{"compound": "CuGaSi2O6", "space_group": "R32", "method": "optB86b-vdW", "DOS near E_F (about ±0.2 eV) [states/eV per atom]": 0.220}
{"compound": "W2IrNi", "space_group": "Pmm2", "system": "+3% uniaxial strain along [100]", "method": "DFT-r2SCAN", "DOS near E_F (about ±0.2 eV) [states/eV per atom]": 0.620, "avg. Fermi velocity v_F [10⁵ m/s]": 4.310, "σ (uniaxial, tension positive) [GPa]": 12.67}
{"compound": "Ni5Al", "space_group": "Cmmm", "method": "DFT (LDA)", "DOS near E_F (about ±0.2 eV) [states/eV per atom]": 1.310, "spin polarization around the Fermi energy [%]": -27.36, "max. atomic spin moment m_s [μB]": 0.198}
{"compound": "Rh2InSn", "space_group": "P4/mmm", "method": "DFT-HSE06", "DOS near E_F (about ±0.2 eV) [states/eV per atom]": 0.350, "Hill shear modulus [GPa]": 51.53, "E_VRH [GPa]": 140.6, "elastic stiffness constant C11 [GPa]": 226.6, "elastic stiffness constant C12 [GPa]": 136.9, "elastic stiffness constant C13 [GPa]": 150.5}
{"compound": "NbBSe", "space_group": "R-3m", "system": "-0.75% uniaxial strain along [1-100]", "method": "optB88-vdW", "DOS near E_F (about ±0.2 eV) [states/eV per atom]": 0.236}
{"compound": "barium digermanide", "space_group": "R-3m", "method": "optPBE-vdW", "DOS near E_F (about ±0.2 eV) [states/eV per atom]": 0.183, "avg. Fermi velocity v_F [10⁵ m/s]": 4.059}
{"compound": "PtIn2", "space_group": "Fm-3m", "system": "+2.25% uniaxial strain along [110]", "method": "DFT-HSE06", "DOS near E_F (about ±0.2 eV) [states/eV per atom]": 0.333, "avg. Fermi velocity v_F [10⁵ m/s]": 13.03, "E(ε) − E(0) [meV per atom]": 4.076, "σ (uniaxial, tension positive) [GPa]": 2.578}
{"compound": "Zn3Si", "space_group": "Pmm2", "method": "DFT-r2SCAN", "DOS near E_F (about ±0.2 eV) [states/eV per atom]": 0.279, "avg. Fermi velocity v_F [10⁵ m/s]": 12.31}